DFT results

(001) Mg3PdZn surface in C2/m, film thickness 11.3 Å
functional: r²SCAN
surface energy σ: 1.13 J/m^2

(311) L12 Co3Ti surface in Pm-3m, film thickness 6.4 Å
functional: r²SCAN
remark: doubtful
surface energy σ: 2.58 J/m^2